Relaxed structures from a DFT study of P on Sb's site at the Sb core of the 90° Shockley partial in GaSb (F-43m)

They can include metastable forms and reference structures, such as a clean host or a free molecule. Learned potentials proposed many of the starting structures, and made any amorphous part.

The defect in the dipole's cell (Ga288PSb287), relaxed in r2SCAN:
576
Lattice="21.2393 -21.3152 0.0118 23.7565 21.3152 -0.032 0 0 17.3492" pbc="T T T"
Sb 22.114 -18.204 0.014
Ga 24.59 -17.304 0.015
Sb 16.962 -14.643 0.007
Sb 24.481 -14.645 0.01
Ga 19.47 -13.752 0.012
Ga 26.948 -13.709 0.005
Sb 11.874 -11.113 0.017
Sb 19.437 -11.088 0.01
Sb 26.915 -11.067 0.003
Ga 21.946 -10.205 0.007
Sb 29.428 -7.553 -0.005
Sb 21.982 -7.545 0.01
Ga 24.489 -6.653 0.005
Ga 31.92 -6.685 0.017
Ga 9.307 -6.623 0.016
Ga 16.976 -6.648 0.003
Sb 9.215 -3.953 0.02
Sb 17.103 -3.984 0
Sb 24.635 -3.998 -0.001
Ga 4.149 -3.104 0.018
Ga 19.656 -3.111 0.007
Sb 20.009 -0.462 0.007
Ga 1.248 0.453 0.042
Ga 22.524 0.452 -0.007
Sb 38.336 3.047 -0.005
Sb 22.859 3.101 0.003
Sb 15.52 3.238 0.002
Ga 33.037 3.844 0.017
Ga 25.388 3.998 0
Ga 40.826 4.011 -0.016
Ga 18 4.053 0.003
Sb 33.088 6.559 0.002
Sb 18.071 6.686 0.003
Sb 25.507 6.66 0.001
Ga 28.032 7.537 0.004
Ga 35.611 7.498 -0.017
Ga 20.557 7.563 -0.002
Sb 20.578 10.212 -0.003
Sb 28.067 10.206 -0.002
Ga 15.608 11.052 0.011
Ga 23.067 11.105 -0.009
Ga 30.586 11.09 0.005
Sb 15.581 13.685 0.04
Sb 23.025 13.763 -0.015
Sb 30.558 13.765 -0.008
Ga 25.519 14.651 -0.014
Sb 25.407 17.312 -0.021
Ga 34.441 -3.296 0.137
Sb 3.784 -0.444 0.103
Ga 8.596 0.438 0.082
Ga 14.948 0.677 0.34
Sb 34.917 -0.707 0.575
Ga 12.658 0.667 1.342
Sb 37.562 -0.651 1.889
Sb 13.231 -3.86 2.009
Sb 11.874 3.159 2.028
Sb 30.622 -11.091 2.147
Ga 13.172 -6.553 2.097
Ga 37.988 -3.257 2.142
Sb 31.021 -0.483 2.096
Ga 26.228 0.455 2.14
Ga 42.53 0.468 2.147
Ga 7.028 4.061 2.125
Ga 14.286 4.158 2.131
Sb 36.872 6.555 2.149
Ga 9.414 7.596 2.103
Sb 21.639 17.287 2.137
Ga 24.113 18.19 2.142
Sb 18.377 -18.197 2.174
Ga 20.865 -17.295 2.182
Sb 20.741 -14.64 2.177
Sb 28.182 -14.614 2.156
Ga 15.642 -13.805 2.176
Ga 23.233 -13.754 2.175
Sb 15.644 -11.113 2.17
Sb 23.193 -11.097 2.173
Ga 33.124 -10.275 2.158
Ga 10.62 -10.172 2.188
Ga 18.166 -10.211 2.181
Ga 25.683 -10.198 2.175
Sb 33.109 -7.654 2.163
Sb 10.635 -7.47 2.179
Sb 18.208 -7.536 2.189
Sb 25.713 -7.547 2.173
Ga 20.736 -6.66 2.181
Ga 28.209 -6.666 2.162
Sb 5.454 -3.968 2.196
Sb 20.874 -3.996 2.187
Sb 28.304 -4.013 2.164
Ga 23.407 -3.1 2.167
Ga 30.799 -3.141 2.159
Ga 7.965 -3.022 2.231
Ga 15.86 -3.044 2.15
Sb 16.407 -0.424 2.249
Sb 23.693 -0.445 2.182
Ga 18.903 0.442 2.21
Sb 34.268 2.976 2.246
Sb 4.59 3.105 2.173
Sb 19.154 3.098 2.175
Sb 26.631 3.098 2.166
Ga 36.914 3.84 2.151
Ga 29.213 3.939 2.151
Ga 21.651 3.995 2.176
Sb 29.297 6.621 2.163
Sb 21.768 6.655 2.17
Sb 14.345 6.772 2.162
Ga 31.842 7.484 2.182
Ga 16.849 7.558 2.17
Ga 24.27 7.553 2.169
Sb 16.853 10.191 2.175
Sb 24.309 10.217 2.165
Sb 31.869 10.186 2.168
Ga 19.331 11.088 2.164
Ga 26.816 11.107 2.166
Sb 19.289 13.736 2.158
Sb 26.79 13.775 2.16
Ga 21.766 14.633 2.155
Ga 29.299 14.678 2.164
Sb 23.789 20.853 2.162
Ga 35.59 -6.82 2.252
Sb 35.554 -4.196 2.325
Ga 5.084 0.46 2.256
Sb 7.673 -0.356 2.418
Ga 33.494 0.406 2.506
Sb 12.669 -0.374 3.875
Ga 12.076 -2.974 4.229
Sb 41.231 -0.467 4.238
Ga 38.651 0.434 4.171
Ga 10.672 4.109 4.229
Sb 16.959 -14.657 4.34
Sb 24.47 -14.653 4.346
Ga 19.467 -13.764 4.344
Ga 26.95 -13.764 4.34
Sb 19.438 -11.1 4.344
Sb 26.899 -11.117 4.339
Ga 14.389 -10.165 4.329
Ga 21.946 -10.215 4.342
Ga 29.383 -10.248 4.323
Sb 21.986 -7.554 4.344
Sb 29.376 -7.617 4.332
Sb 14.41 -7.468 4.305
Ga 31.876 -6.84 4.331
Ga 24.489 -6.656 4.341
Sb 31.863 -4.227 4.328
Sb 39.201 -4.066 4.34
Sb 24.613 -4 4.342
Ga 27.117 -3.106 4.333
Sb 27.378 -0.453 4.331
Ga 29.881 0.416 4.277
Ga 1.244 0.457 4.341
Sb 15.434 3.116 4.282
Sb 22.87 3.1 4.344
Sb 38.307 3.081 4.305
Sb 8.2 3.229 4.327
Ga 17.927 3.978 4.335
Ga 25.4 3.999 4.336
Ga 40.826 3.995 4.302
Sb 18.039 6.632 4.337
Sb 10.65 6.74 4.258
Sb 25.52 6.665 4.335
Ga 20.528 7.531 4.336
Ga 28.049 7.542 4.33
Ga 35.622 7.497 4.328
Ga 13.127 7.603 4.338
Sb 13.114 10.225 4.339
Sb 20.56 10.187 4.331
Sb 28.093 10.222 4.328
Ga 23.05 11.089 4.332
Ga 30.615 11.134 4.328
Sb 23.012 13.749 4.326
Sb 30.622 13.827 4.324
Ga 18.051 14.601 4.333
Ga 25.504 14.639 4.325
Sb 25.376 17.298 4.318
Ga 20.399 18.195 4.304
Sb 22.116 -18.204 4.352
Ga 24.594 -17.304 4.354
Sb 11.879 -11.114 4.35
Ga 16.956 -6.61 4.356
Ga 9.389 -6.505 4.356
Sb 17.055 -3.935 4.369
Sb 9.412 -3.791 4.36
Ga 4.111 -3.118 4.351
Ga 19.634 -3.091 4.359
Sb 3.755 -0.456 4.358
Sb 19.976 -0.44 4.44
Ga 15.152 0.44 4.399
Ga 22.519 0.449 4.387
Sb 30.433 3.043 4.359
Ga 33.055 3.877 4.428
Sb 33.088 6.579 4.384
Ga 15.621 11.024 4.355
Sb 15.604 13.648 4.381
Ga 34.285 -3.307 4.489
Ga 8.789 0.663 4.687
Sb 33.789 -0.711 4.957
Ga 11.071 0.652 5.697
Sb 31.186 -0.674 6.299
Sb 37.685 -0.5 6.414
Ga 42.461 0.446 6.436
Sb 11.822 3.144 6.379
Ga 9.422 7.581 6.447
Sb 18.343 -18.21 6.513
Ga 20.841 -17.313 6.518
Sb 20.726 -14.653 6.519
Sb 28.18 -14.607 6.525
Ga 15.694 -13.75 6.51
Ga 23.222 -13.768 6.517
Sb 15.67 -11.076 6.495
Sb 23.182 -11.109 6.515
Sb 30.625 -11.097 6.491
Ga 10.623 -10.176 6.52
Ga 18.189 -10.198 6.511
Ga 25.672 -10.216 6.506
Ga 33.114 -10.245 6.521
Sb 25.696 -7.565 6.512
Sb 33.102 -7.622 6.526
Sb 10.635 -7.476 6.521
Sb 18.229 -7.532 6.508
Ga 35.596 -6.813 6.549
Ga 20.754 -6.657 6.513
Ga 28.192 -6.706 6.508
Ga 13.168 -6.556 6.493
Sb 28.257 -4.062 6.513
Sb 5.428 -4.001 6.508
Sb 20.896 -3.998 6.517
Sb 13.219 -3.861 6.482
Ga 30.749 -3.27 6.51
Ga 37.946 -3.165 6.491
Ga 23.43 -3.103 6.527
Ga 7.927 -3.049 6.507
Sb 23.753 -0.452 6.535
Ga 26.265 0.465 6.526
Sb 4.588 3.119 6.513
Sb 19.127 3.09 6.513
Sb 26.625 3.111 6.515
Ga 14.304 4.02 6.472
Ga 21.64 3.983 6.507
Ga 29.186 3.972 6.513
Ga 37.029 3.972 6.516
Ga 7.039 4.072 6.523
Sb 21.761 6.647 6.505
Sb 29.288 6.646 6.511
Sb 36.944 6.646 6.495
Sb 14.322 6.672 6.497
Ga 16.821 7.512 6.505
Ga 24.267 7.541 6.502
Ga 31.821 7.534 6.524
Sb 16.847 10.149 6.516
Sb 24.305 10.205 6.499
Sb 31.86 10.219 6.505
Ga 19.325 11.065 6.5
Ga 26.814 11.089 6.496
Sb 19.293 13.714 6.494
Sb 26.779 13.755 6.491
Ga 21.761 14.643 6.491
Ga 29.286 14.65 6.487
Sb 21.637 17.303 6.488
Ga 24.114 18.203 6.488
Sb 23.783 20.868 6.471
Sb 35.556 -4.189 6.597
Ga 15.814 -3.006 6.558
Sb 7.338 -0.43 6.616
Ga 18.674 0.448 6.6
Ga 4.86 0.456 6.559
Sb 34.511 3.045 6.589
Sb 16.069 -0.343 6.745
Ga 35.233 0.462 6.807
Sb 11.066 -0.408 8.209
Sb 14.444 -7.515 8.641
Ga 11.719 -3.005 8.555
Sb 27.564 -0.458 8.627
Sb 41.343 -0.47 8.644
Ga 30.167 0.392 8.635
Ga 38.821 0.381 8.631
Ga 10.688 4.095 8.564
Sb 10.641 6.724 8.617
Sb 22.109 -18.206 8.689
Ga 24.587 -17.307 8.689
Sb 16.961 -14.648 8.686
Sb 24.478 -14.648 8.686
Ga 19.468 -13.754 8.69
Ga 26.945 -13.713 8.68
Sb 11.88 -11.103 8.693
Sb 19.439 -11.088 8.687
Sb 26.912 -11.072 8.679
Ga 14.401 -10.197 8.669
Ga 21.948 -10.204 8.686
Ga 29.404 -10.2 8.659
Sb 29.423 -7.559 8.68
Sb 21.989 -7.541 8.689
Ga 31.919 -6.703 8.695
Ga 9.308 -6.623 8.69
Ga 16.981 -6.644 8.679
Ga 24.498 -6.65 8.688
Sb 31.947 -4.066 8.746
Sb 39.166 -4.081 8.664
Sb 9.215 -3.954 8.693
Sb 17.109 -3.98 8.675
Sb 24.651 -3.989 8.704
Ga 4.147 -3.104 8.691
Ga 19.663 -3.108 8.686
Ga 27.18 -3.099 8.712
Sb 20.022 -0.459 8.691
Ga 1.231 0.449 8.704
Ga 22.545 0.45 8.69
Sb 38.329 3.035 8.672
Sb 8.264 3.117 8.663
Sb 22.862 3.101 8.681
Sb 30.486 3.052 8.658
Sb 15.518 3.238 8.679
Ga 33.08 3.902 8.712
Ga 25.391 3.998 8.684
Ga 40.819 4.001 8.664
Ga 17.999 4.054 8.68
Sb 33.097 6.597 8.676
Sb 18.07 6.688 8.681
Sb 25.508 6.66 8.677
Ga 28.034 7.534 8.68
Ga 35.628 7.512 8.665
Ga 13.122 7.588 8.663
Ga 20.555 7.566 8.673
Sb 13.105 10.222 8.682
Sb 20.576 10.215 8.673
Sb 28.069 10.203 8.672
Ga 15.614 11.021 8.68
Ga 23.066 11.108 8.666
Ga 30.586 11.092 8.68
Sb 15.594 13.645 8.694
Sb 23.023 13.766 8.661
Sb 30.558 13.766 8.666
Ga 18.047 14.593 8.653
Ga 25.518 14.653 8.66
Sb 25.405 17.314 8.653
Ga 20.375 18.182 8.66
Ga 34.448 -3.289 8.803
Sb 3.773 -0.445 8.772
Ga 8.597 0.437 8.757
Ga 14.944 0.677 9.016
Sb 34.907 -0.692 9.164
Ga 12.656 0.666 10.019
Sb 13.229 -3.86 10.682
Sb 37.496 -0.653 10.691
Sb 11.873 3.158 10.705
Sb 28.183 -14.609 10.833
Sb 15.647 -11.11 10.847
Sb 30.619 -11.082 10.827
Ga 13.172 -6.552 10.772
Ga 15.857 -3.044 10.822
Ga 26.341 0.444 10.834
Ga 42.519 0.462 10.812
Sb 4.59 3.108 10.848
Sb 26.65 3.098 10.841
Ga 36.925 3.839 10.834
Ga 21.65 3.998 10.85
Ga 7.028 4.065 10.8
Ga 14.286 4.152 10.811
Sb 29.304 6.625 10.84
Sb 36.879 6.555 10.829
Sb 21.768 6.657 10.843
Sb 14.348 6.766 10.847
Ga 9.413 7.603 10.782
Ga 24.27 7.556 10.844
Sb 24.309 10.219 10.838
Sb 31.87 10.193 10.845
Ga 19.331 11.091 10.84
Ga 26.816 11.109 10.838
Sb 19.285 13.739 10.835
Sb 26.79 13.776 10.833
Ga 21.762 14.636 10.83
Ga 29.299 14.678 10.839
Sb 21.642 17.29 10.82
Ga 24.115 18.192 10.819
Sb 23.782 20.854 10.828
Sb 18.373 -18.2 10.853
Ga 20.861 -17.296 10.858
Sb 20.742 -14.64 10.855
Ga 15.645 -13.802 10.854
Ga 23.235 -13.751 10.852
Sb 23.2 -11.093 10.851
Ga 10.623 -10.171 10.866
Ga 18.168 -10.208 10.857
Ga 25.69 -10.192 10.854
Ga 33.1 -10.223 10.866
Sb 33.079 -7.585 10.891
Sb 10.635 -7.469 10.854
Sb 18.213 -7.532 10.864
Sb 25.722 -7.541 10.855
Ga 35.594 -6.87 10.883
Ga 20.741 -6.655 10.858
Ga 28.216 -6.655 10.853
Sb 5.454 -3.968 10.869
Sb 20.879 -3.99 10.867
Sb 28.375 -4.008 10.891
Ga 37.928 -3.261 10.854
Ga 23.412 -3.092 10.859
Ga 7.965 -3.022 10.904
Sb 31.127 -0.542 10.909
Sb 16.406 -0.425 10.921
Sb 23.766 -0.443 10.856
Ga 18.899 0.445 10.883
Ga 5.079 0.461 10.925
Sb 34.28 2.998 10.915
Sb 19.153 3.101 10.851
Ga 29.225 3.943 10.854
Ga 31.846 7.494 10.866
Ga 16.849 7.56 10.85
Sb 16.854 10.192 10.858
Sb 35.512 -4.273 10.98
Ga 30.921 -3.224 11.049
Sb 7.67 -0.356 11.091
Ga 33.568 0.419 11.122
Sb 12.667 -0.376 12.549
Ga 12.074 -2.975 12.903
Sb 41.281 -0.457 12.944
Ga 38.706 0.408 12.88
Ga 10.672 4.112 12.905
Sb 10.651 6.744 12.934
Sb 22.123 -18.195 13.026
Ga 24.601 -17.29 13.028
Sb 16.96 -14.659 13.017
Sb 24.486 -14.634 13.021
Ga 19.467 -13.762 13.02
Ga 26.967 -13.729 13.015
Sb 11.88 -11.117 13.027
Sb 19.441 -11.098 13.019
Sb 26.935 -11.073 13.016
Ga 14.387 -10.165 13.004
Ga 21.949 -10.211 13.018
Ga 29.423 -10.173 13.001
Sb 14.409 -7.468 12.979
Sb 21.992 -7.55 13.02
Sb 29.445 -7.524 13.016
Ga 16.954 -6.609 13.029
Ga 24.496 -6.647 13.021
Ga 9.389 -6.505 13.031
Ga 31.896 -6.51 13.025
P 31.918 -4.108 13.049
Sb 39.193 -4.059 13.024
Sb 24.631 -3.992 13.022
Sb 17.048 -3.934 13.041
Sb 9.411 -3.79 13.034
Ga 4.115 -3.116 13.025
Ga 19.624 -3.088 13.029
Ga 27.141 -3.1 13.035
Sb 34.847 -0.806 13.032
Sb 3.756 -0.454 13.029
Sb 27.491 -0.456 13.034
Ga 22.534 0.45 13.04
Ga 1.246 0.463 13.005
Sb 30.444 3.037 13.046
Sb 15.437 3.108 12.956
Sb 22.874 3.102 13.013
Sb 38.306 3.06 12.991
Sb 8.201 3.232 13.002
Ga 17.927 3.982 13.012
Ga 25.405 3.997 13.009
Ga 40.814 3.991 12.981
Sb 18.04 6.637 13.016
Sb 25.522 6.665 13.005
Ga 20.53 7.532 13.01
Ga 28.049 7.548 13.003
Ga 35.624 7.493 13.007
Ga 13.125 7.614 13.014
Sb 13.115 10.24 13.015
Sb 20.562 10.187 13.004
Sb 28.093 10.226 13.001
Ga 15.623 11.043 13.034
Ga 23.052 11.09 13.006
Ga 30.615 11.135 13.006
Sb 23.012 13.749 12.999
Sb 30.622 13.828 13
Ga 18.045 14.61 13.01
Ga 25.505 14.639 12.998
Sb 25.382 17.299 12.991
Ga 20.396 18.204 12.982
Ga 34.165 -3.345 13.09
Sb 19.985 -0.439 13.102
Ga 15.15 0.434 13.072
Ga 30.046 0.378 13.149
Ga 33.046 3.874 13.102
Sb 33.092 6.577 13.06
Sb 15.593 13.666 13.055
Ga 8.786 0.664 13.36
Ga 11.069 0.652 14.371
Ga 30.888 -3.122 15.014
Ga 37.918 -3.13 15.149
Sb 31.504 -0.55 15.146
Sb 37.681 -0.474 15.129
Ga 42.519 0.453 15.115
Sb 11.822 3.143 15.052
Ga 14.306 4.014 15.142
Ga 9.427 7.596 15.119
Sb 18.352 -18.207 15.187
Ga 20.846 -17.306 15.193
Sb 20.735 -14.646 15.192
Sb 28.185 -14.597 15.198
Ga 15.678 -13.766 15.182
Ga 23.23 -13.757 15.191
Sb 15.662 -11.087 15.169
Sb 23.194 -11.098 15.188
Sb 30.632 -11.08 15.163
Ga 10.622 -10.177 15.195
Ga 18.181 -10.204 15.184
Ga 25.685 -10.194 15.179
Ga 33.104 -10.182 15.168
Sb 10.633 -7.477 15.196
Sb 18.223 -7.537 15.181
Sb 25.718 -7.544 15.187
Sb 33.093 -7.542 15.168
Ga 35.597 -6.772 15.235
Ga 20.747 -6.66 15.184
Ga 28.21 -6.653 15.179
Ga 13.167 -6.557 15.168
Sb 35.51 -4.153 15.232
Sb 5.429 -4 15.184
Sb 20.881 -4 15.183
Sb 28.376 -4.016 15.167
Sb 13.216 -3.862 15.157
Ga 23.41 -3.101 15.186
Ga 7.928 -3.048 15.182
Ga 15.81 -3.007 15.233
Sb 23.745 -0.452 15.192
Ga 4.858 0.46 15.232
Ga 26.257 0.459 15.174
Sb 34.469 2.975 15.248
Sb 4.591 3.124 15.186
Sb 19.128 3.089 15.185
Sb 26.627 3.107 15.184
Ga 36.99 3.927 15.184
Ga 21.641 3.982 15.177
Ga 29.187 3.987 15.186
Ga 7.041 4.08 15.196
Sb 21.763 6.647 15.178
Sb 36.929 6.613 15.173
Sb 14.328 6.666 15.161
Sb 29.285 6.655 15.183
Ga 16.82 7.525 15.183
Ga 24.269 7.54 15.174
Ga 31.823 7.526 15.202
Sb 16.845 10.166 15.198
Sb 24.306 10.204 15.172
Sb 31.861 10.213 15.183
Ga 19.328 11.063 15.173
Ga 26.813 11.09 15.17
Sb 19.293 13.71 15.163
Sb 26.779 13.756 15.164
Ga 21.762 14.641 15.166
Ga 29.286 14.651 15.162
Sb 21.646 17.3 15.154
Ga 24.122 18.203 15.162
Sb 23.821 20.871 15.155
Sb 7.337 -0.429 15.289
Ga 18.674 0.447 15.263
Sb 16.07 -0.346 15.416
Ga 35.07 0.34 15.402
Sb 11.065 -0.408 16.883
Ga 30.015 0.332 17.137
Ga 11.719 -3.005 17.231
Ga 38.92 0.425 17.243
Ga 10.688 4.096 17.236
Ga 14.394 -10.204 17.341
Ga 29.407 -10.194 17.333
Sb 14.44 -7.521 17.315
Sb 39.169 -4.094 17.294
Sb 31.94 -4.049 17.307
Ga 27.153 -3.098 17.323
Sb 27.452 -0.456 17.33
Sb 41.401 -0.471 17.316
Sb 30.437 3.002 17.318
Sb 8.265 3.118 17.335
Sb 10.643 6.726 17.285
Ga 13.125 7.588 17.315
Sb 13.109 10.223 17.311
Ga 18.051 14.584 17.324
Ga 20.376 18.175 17.318
